trigonal SnGe7Si4 (space group P3m1, No. 156) was studied in r2SCAN+rVV10, where its volume equals 22.6 Å³/atom.

NiCuSb2 (space group P-3m1) (+1% biaxial strain in the (11-20) plane) was studied in CHGNet 0.3.0 (machine-learned potential), where its lowest optical phonon at the zone centre (negative if imaginary) equals 50.42 cm⁻¹.

Within GGA-PBEsol, wurtzite MgTe (space group P63mc, No. 186) ((0001) plane strained biaxially by +3%, remaining dimensions unchanged) is found to have an energy relative to the unstrained cell of 14.62 meV/atom and a mean in-plane stress, positive in tension of 2.203 GPa.

Within HSE, monoclinic Ca3NF3 (space group P21/m, No. 11) is found to have a mean distance from the Ca site to its first shell of neighbours of 2.419 Å.

Within r²SCAN, tetragonal rubidium chromium fluoride (Rb2CrF5) (space group P4/mmm, No. 123) (under biaxial strain of +1.5% in the (001) plane) is found to have a computed band gap of 2.84 eV.

tetragonal ZrTiZn intermetallic (space group P4/mmm, No. 123) was studied in r²SCAN, where its volume equals 18.2 Å³/atom.

hexagonal molybdenum ruthenium phosphide (MoRuP) (space group P-62m, No. 189) was studied in AM05 (remark: doubtful: the average over energy may be far from the value at the Fermi level itself, and can even change the other way), where its density of states within about 0.2 eV of the Fermi level equals 0.914 states/eV per atom.

monoclinic MgAg2SnSSe3 (space group Cm, No. 8) was studied in r2SCAN+SOC, where its energy of formation equals -0.60 eV/atom.